Simulation summary

## thermal atomic layer deposition of Ru on Ru(101̄5) using CpRu(CO)2Et and H₂O, doses: 10 Pa for 2 s then 100 Pa for 10 s, with 5 s purges
a mean-field microkinetic model on rev-vdW-DF2 (worse than guessing on published processes) results
remark: this model missed its lab check; every site acts as a step edge in the model; the precursor already loosens a ligand as it lands; the model has no sink for the precursor's carbon, so any that stays limits growth; the precursor may go on decomposing, so the real window may end far lower; the film may be impure
minimum temperature of the ALD window, scanned from 50 to 400 °C: 200 °C

## tetragonal SnCa₂Ge₂ (space group P4/mbm, no. 127), relaxed using the r2SCAN functional
PBEsol + Boltzmann transport with a constant mean free path results
remark: the same calculation in r2SCAN missed its lab check
Hall carrier concentration nH at 295 K (from the magnitude of the mean RH): 2.61 ×10²² cm⁻³
Hall mobility at 295 K divided by the mean free path in nm: 1.26 cm²/Vs

## gaseous LaH, name: lanthanum monohydride
ωB97M-V//ωB97X-D3(BJ) results
remark: spin-contaminated
ΔE(singlet → triplet) excluding zero-point energy: 0.20 eV

## monoclinic ZrO₂ (P21/c) alloyed with Lu and Nb at 3.12% and 3.12% of the metal sites, respectively, fully relaxed, single Zr₃₀LuNbO₆₄ SQS
DFT-LDA results
remark: not checked against measurements
shortest pseudocubic lattice parameter: 5.084 angstrom
intermediate pseudocubic lattice parameter: 5.181 angstrom
largest pseudocubic lattice parameter: 5.237 angstrom

## isolated neutral Ne–Cl diatomic system, lowest-energy state found, zero impact parameter, as a function of c.m. collision energy
scalar-relativistic LDA results
remark: not checked against measurements
minimum approach distance at an energy of 1000 eV: 0.366 angstrom
minimum approach distance at an energy of 3000 eV: 0.2247 angstrom

## CH₃N(CH₃)NH* dissociation into N(CH₃)₂* and NH* on the N/Ti-terminated TiN(100) surface
r2SCAN+rVV10//rev-vdW-DF2 results
remark: the same calculation in rev-vdW-DF2 missed its lab check
energy barrier for the surface reaction from the adsorbed initial state: 0.93 eV

## gaseous LaI2, name: lanthanum diiodide
binary-encounter-Bethe (BEB) theory on Hartree-Fock orbitals with an ωB97M-V threshold results
remark: not checked against measurements; Hartree-Fock's electronic state may differ from DFT's
total ionization cross section at an incident electron energy of 50 eV: 17.5 Å²
total ionization cross section at an incident electron energy of 70 eV: 16.9 Å²
total ionization cross section at an incident electron energy of 100 eV: 15.3 Å²
total ionization cross section at an incident electron energy of 200 eV: 10.9 Å²
total ionization cross section at an incident electron energy of 500 eV: 5.95 Å²
total ionization cross section at an incident electron energy of 1000 eV: 3.50 Å²

## decomposition of adsorbed Ti(cyclo[CCHCHCHCHCH])(C₆H₆) to adsorbed Ti(C₆H₆) and adsorbed cyclo[CCHCHCHCHCH] on the aluminum-terminated (110) surface of Al₃Ti
r2SCAN+rVV10//rev-vdW-DF2 results
remark: this method puts whole depositions too far uphill
energy of reaction with all species adsorbed separately: -0.42 eV

## the N-terminated rock-salt TaN(111) / L12 Al3Sc(111) junction, listed from the bottom up, matched at 13:4 surface cells, strained by up to 1.6%, each crystal's close-packed rows turned from the last one's by 14°
r2SCAN + Landauer transport results
remark: this method missed its lab check on sharp joins of pure metals; an idealized interface; a lower structure may exist
RA: 3.88 fΩ m²
average electron backscattering probability at the interface for incidence from the lower TaN: 88.2 %
mean R for electrons entering the interface from the upper Al₃Sc: 63.7 %
G/A (Landauer): 0.1958 ×10¹⁵ S/m²

## p(2×2)-O/Ir(111) (0.25 ML, fcc hollow), surface O atom (bonded to Ir, and to B of the adsorbate; 0.8 Å above the adsorbate-free surface's top heavy atom) beside intact adsorbed BCl3, surface coverage 0.98 nm⁻²
r2SCAN ΔSCF on r2SCAN+rVV10 geometries results
remark: its lab check passed, but had no case like this; partly dissociated, with a bond stretched by over 18%; a bond of the surface opens
O 1s core-level binding energy relative to EF (calibrated against one experimental peak): 529.51 eV

## wurtzite aluminum nitride (space group P6₃mc, no. 186), interstitial H atom, charge 0, spin 1/2, about C3v symmetry, nucleus: Al with 4 N at 1.89 to 1.92 Å and 1 H at 1.97 Å, 1.97 Å from the atom with the most spin, mean of 3 alike
HSE06 hybrid DFT results
remark: this charge is never the stable one; the isotropic part lacks core polarization
smallest-magnitude principal value of the ²⁷Al hyperfine tensor: -10.2 MHz
²⁷Al principal hyperfine constant Aii (middle in magnitude): -14.3 MHz
²⁷Al principal hyperfine constant Aii (largest in magnitude): -14.4 MHz

## polar orthorhombic ZrO₂ (space group Pca2_1) with 6.25% of the cations replaced by Sc and 3.12% of the anions replaced by F, no applied stress, one quasirandom Zr₃₀Sc₂O₆₂F₂ supercell, single-domain homogeneous reversal by way of the T phase (P4_2/nmc)
DFT (PBEsol) results
remark: the same calculation in r2SCAN+rVV10 missed its lab check; real films switch at far lower fields
intrinsic coercive field from the maximum slope of the switching path, forward: 11.4 MV/cm
backward-switching intrinsic Ec, from the steepest gradient of the energy–polarization path: 10.0 MV/cm